DFT results

hexagonal Sn₂N₂S [P6₃/mmc, hexagonal]
functional: PBEsol
formation energy: 0.12 eV per atom

tetragonal ordered CsPbCl₁.₅Br₁.₅ [P-4m2, tetragonal]
functional: PBE+D3(BJ)
remark: doubtful: it includes the strain energy of another functional's geometry
formation energy: -1.56 eV per atom

Pd4Al3Si [R3]
functional: PET-MAD-S 1.6 (machine-learned potential)
formation energy: -0.84 eV per atom

Sc5Ru3 [P63/mcm]
functional: PET-OMat-S (machine-learned potential)
formation energy: -0.43 eV per atom

ScGe2SbTe5 [P3m1]
functional: LDA
remark: doubtful: it includes the strain energy of another functional's geometry
formation energy: -0.39 eV per atom

monoclinic GaAlO₃
functional: PBEsol
formation energy: -2.53 eV per atom

cubic Li₂CdSb [Fm-3m, cubic]
functional: PBE
remark: doubtful: it includes the strain energy of another functional's geometry
formation energy: -0.40 eV per atom

rhombohedral zinc telluride (ZnTe) [R3m, rhombohedral]
functional: PBEsol
formation energy: -0.40 eV per atom
observed: ZnTe (F-43m): formation enthalpy -28.1 kcal/mol (298 K)

rutile GeO2 [P42/mnm]
functional: PBEsol
remark: doubtful: it includes the strain energy of another functional's geometry
formation energy: -1.76 eV per atom
observed: formation enthalpy -580.2 kJ/mol (crII, 298.15 K)

BaPd2PAs [P4mm]
functional: PET-MAD-S 1.6 (machine-learned potential)
formation energy: -0.88 eV per atom

Ba2SnTiO6 [Fm-3m]
functional: SevenNet-0 (machine-learned potential)
formation energy: -2.69 eV per atom

tetragonal BeTe₃ [P-42₁m, tetragonal]
functional: PBE
formation energy: 0.20 eV per atom

orthorhombic Ta₂Se₅ [Cmmm, orthorhombic]
functional: r²SCAN+rVV10
remark: doubtful: it includes the strain energy of another functional's geometry
formation energy: -0.44 eV per atom

monoclinic P₄O₃S₃ [C2, monoclinic]
functional: optB88-vdW
remark: doubtful: it includes the strain energy of another functional's geometry
formation energy: -0.89 eV per atom

trigonal WHf₃Se₂Te₆ [P3m1, trigonal]
functional: rev-vdW-DF2
formation energy: -0.58 eV per atom

MoReSe4 [P-6m2]
functional: rev-vdW-DF2
formation energy: -0.38 eV per atom

trigonal ordered CdSe₀.₅Te₀.₅ [P3m1, trigonal]
functional: LDA
formation energy: -0.43 eV per atom

SrBiTe2F, sheet
functional: LAK
formation energy: -1.70 eV per atom

SiSn [Pmma]
functional: rSCAN
remark: doubtful: it includes the strain energy of another functional's geometry
formation energy: 0.17 eV per atom

tetragonal germanium ditelluride (GeTe₂) [P4₂/nmc, tetragonal]
functional: PBE+D3(BJ)
formation energy: 0.04 eV per atom

monoclinic TiNbAl₆ [C2/m, monoclinic]
functional: PBEsol
formation energy: -0.42 eV per atom

Co2InNi [Cmmm]
functional: MACE-MPA-0 (machine-learned potential)
formation energy: 0.26 eV per atom

Pd3La3TlGa2 [P-6]
functional: r²SCAN
remark: doubtful: it includes the strain energy of another functional's geometry
formation energy: -0.67 eV per atom

spinel cobalt chromite [Fd-3m, cubic]
functional: PBEsol
formation energy: -1.69 eV per atom
observed: formation enthalpy -342.1 kcal/mol (298 K)